formula & space group & system & functional & E$_{vac}$ − E$_{VBM}$ [eV] \\
\hline
monoclinic MoO$_4$Sr (001) surface & P2$_1$/c & 10.5 Å film & DFT-LDA & 7.57 \\